We ran LDA on tetragonal ordered Si0.5Ge0.25Sn0.25 (space group P-4m2) (+2.4% (001) biaxial strain) and found that its out-of-plane strain normal to (001) is -2.058 %.
When rhombohedral ordered SnS0.5Se0.5 (space group R-3m) is calculated with PET-OMAD-S (machine-learned potential), the average volume per atom is 25 Å3/atom.
We ran MACE-MPA-0 (machine-learned potential) on vacancy-ordered double perovskite rubidium hexabromotellurate and found that its average volume per atom is 38 Å3/atom.
When a sheet of AlBAs2 (constrained to the AlBP2 lattice) is calculated with PBEsol+SOC, the ionization energy is 4.9 eV.
We ran PBE on monoclinic Y2GeSiO7 (space group Cm) (-0.5% (010) biaxial strain) and found that its average volume per atom is 14 Å3/atom.
We ran SevenNet-0 (machine-learned potential) on hexagonal Na6SbBi (space group P-6m2) (constrained to the Na6AsBi lattice) and found that its G_VRH is 7.93 GPa, its Hill-averaged Young's modulus is 21.19 GPa, its elastic stiffness constant C11 is 33.82 GPa, its elastic stiffness constant C12 is 19.75 GPa, its elastic stiffness constant C13 is 12.22 GPa and its elastic stiffness constant C33 is 39.04 GPa.
We ran PET-OMat-S (machine-learned potential) on tetragonal ordered Ge0.5Si0.5O2 (space group P-421m) (+1.2% (100) biaxial strain) and found that its E_strained − E_unstrained is 3.669 meV per atom and its mean in-plane stress σ∥ (positive = tensile) is 5.535 GPa.
When orthorhombic Pb3SnTi2O9 (space group Pmm2) is calculated with RPBE (remark: doubtful: it includes the strain energy of another functional's geometry), the formation enthalpy is -1.8 eV per atom.